DFT results

compound & space group & case & method & result \\
\hline
LuHg & Pm-3m, #221 & in the unit cell of LuAu & SCAN & density of states N(E) averaged over approximately E_F ± 0.2 eV 0.467 states/eV per atom; mean carrier speed at the Fermi energy 7.281 10⁵ m/s \\
D022 titanium trialuminide & I4/mmm, #139 & - & LAK & density of states N(E) averaged over approximately E_F ± 0.2 eV 0.388 states/eV per atom; mean carrier speed at the Fermi energy 5.211 10⁵ m/s \\
YPd3Ge & P4mm, #99 & +1% biaxial strain parallel to (001) & r²SCAN & density of states N(E) averaged over approximately E_F ± 0.2 eV 0.530 states/eV per atom; strain energy 1.292 meV/atom; avg. in-plane stress (+ = tension) 1.100 GPa \\
ordered Ge0.625Sn0.375 & P3m1, #156 & - & r²SCAN & density of states N(E) averaged over approximately E_F ± 0.2 eV 0.043 states/eV per atom \\
D022 VPd3 & I4/mmm & - & DFT-LDA & density of states N(E) averaged over approximately E_F ± 0.2 eV 0.881 states/eV per atom; mean carrier speed at the Fermi energy 2.814 10⁵ m/s; largest single-site spin moment (m_max) 0.000 μ_B \\
LiZnAuSn & F-43m, #216 & - & DFT-LDA & density of states N(E) averaged over approximately E_F ± 0.2 eV 0.252 states/eV per atom; mean carrier speed at the Fermi energy 10.34 10⁵ m/s \\
titanium(III) oxychloride & Pmmn, #59 & - & r²SCAN & density of states N(E) averaged over approximately E_F ± 0.2 eV 0.518 states/eV per atom \\
ZrSe2 & I41/amd & - & PBE+D3(BJ) & density of states N(E) averaged over approximately E_F ± 0.2 eV 0.089 states/eV per atom; energy per atom referenced to the P42/nmc structure -85.47 meV/atom \\